DFT results

PBEsol run on CoPd3Zr2Si4 [C222] finished: bulk modulus = 178 GPa